Calculated properties

V_C near the nitrided SiO2/4H-SiC interface on the polar faces, 3.2 Å into the 4H-SiC from interface 2, the C face, (000-1), of 4H-SiC against nitrided SiO2, at a site bonded to 4 Si
functional: HISS
remark: one site in one model; includes a wider rearrangement of the stack; the carrier is trapped on other atoms nearby; involves a charge that breaks a bond of the interface's own; not converged with the cell's size; the same calculation in HSE06 missed its lab check
effective correlation energy U (charge +1): 0.33 eV

bare β-Si3N4 (0001) surface, surface Si atom (bonded to 3 N, and to Co of the adsorbate; 0.2 Å below the adsorbate-free surface's top heavy atom) beside intact adsorbed CoCp(CO)2, adsorbed at a surface density of 0.67 × 10¹⁴ per cm²
functional: r²SCAN+rVV10
remark: the surface is metastable, as it has a lower form
shortest bond length Si-N: 1.75 Å
longest bond length Si-N: 1.80 Å
bond length Si-Co (to the adsorbate): 2.19 Å

Cl-covered Ru(10-10) at a coverage of 1.1 Cl atoms/nm², starting from the clean surface, surface unit cell of 0.92 nm²
functional: r²SCAN+rVV10
remark: from a provisional projection; its electronic state is in doubt; r2SCAN+rVV10's magnetism here may be an artefact
mean Cl-Ru ICOHP (added Cl bonded to 2 Ru): -2.44 eV
mean Cl-Ru bond order ICOBI (added Cl bonded to 2 Ru): 0.36

α-quartz SiO2, Cd(Si), charge -1, spin 1/2, about C1 symmetry, nucleus: O with 1 Si at 1.66 Å and 1 Cd at 2.40 Å, with the most spin
functional: r²SCAN on HSE06 geometries
quadrupole coupling eQVzz/h of ¹⁷O: -13.0 MHz
net spin on the atom (in its Voronoi cell): 0.792 electrons